Computed values

At the r2SCAN meta-GGA level, VFe9Al2 [P4/mmm] shows a g(E_F) of 0.42 per eV per atom.